First-principles data

[rev-vdW-DF2//r2SCAN+rVV10] Si(100)-(2×1) with H-Si-Si-H surface dimers, reaction Si-H* + Ir(acac)3 → Si-Ir(acac)2* + Hacac (ligand exchange on a hydrogen-ended surface), 1.18 nm² supercell (remark: not checked against measurements; a structure isn't fully relaxed; crowded by its periodic images): relative energy of the transition state (zero = separated reactants) = 1.20 eV
[r²SCAN] alpha-quartz SiO2, Hf(Si)–H(i) center, charge +1, atom: Si with 4 O at 1.58 to 1.71 Å, 2.3 Å from the defect: ground-state q_Bader(Si) = 3.22 e, change in Si Bader charge relative to the perfect crystal = -0.01 e
[rev-vdW-DF2] Pt7Zn12 (space group Pbam): nearest-neighbor Pt-Pt distance = 2.788 Å, shortest platinum-zinc distance = 2.617 Å, nearest-neighbor Zn-Zn distance = 2.607 Å
[r2SCAN ΔSCF] amorphous InGaZnO4, O atom (of a hydroxyl; neighbours Ga at 1.89 Å (which has 4 O), Ga at 1.89 Å (4 O); H at 1.005 Å; 1.0 Å from the defect) at interstitial H (charge +1; as a hydroxyl; nearest metals Ga at 2.4 Å, Zn at 2.6 Å, Ga at 2.6 Å, Ga at 3.1 Å and Zn at 3.1 Å) (remark: a learned potential made the glass; without the cell's charged background, about 0.2 eV higher per unit of positive charge): O 1s XPS binding energy shift vs. the mean over O atoms in the defect-free film = 2.35 eV
[HSE06//r2SCAN+rVV10] rearranged form of bare β-Ga2O3(010), after adsorbing 10.2 HCl per nm², removal of one surface atom as H2O(g), 1.37 nm² cell (remark: not checked against measurements; a rebuilt layer, which a real surface needn't reach; an upper bound): ΔE_rem (minimum over sites found, any ligands supplied by the surface) = 0.36 eV
[r2SCAN+rVV10] uncovered (110) face of molybdenum, C atom (bonded to 3 H and N; 2.8 Å above the adsorbate-free surface's top heavy atom; one of 4 alike) of intact adsorbed Sn(NMe2)4, areal coverage of 0.89 per square nanometer (remark: at best metastable, as a reacted form is lower): smallest bond length d(C–H) = 1.10 Å, largest bonded C–H distance = 1.11 Å, C-N bond distance = 1.45 Å
[optB88-vdW//rev-vdW-DF2] step SiH4* + Cl* → SiH3* + HCl* on the Si-terminated (112) facet of the tetragonal phase of MoSi2 (remark: the same calculation in rev-vdW-DF2 missed its lab check): activation energy relative to the separately adsorbed reactants = 1.56 eV
[r2SCAN+rVV10] single Cu atom adsorbed on a pseudomorphic Al bilayer on Ru(0001) (remark: the adatom is metastable, as it's lower once it enters or rearranges the surface; the added element's arrangement is assumed): minimum adatom–Al distance in the ground-state adsorption geometry = 2.36 Å, vertical adatom height in the most favourable adsorption site, referenced to the clean surface's outermost atom = 1.69 Å, Hirshfeld spin moment (absolute value) of the adsorbed atom at its global-minimum adsorption site = 0.00 μ_B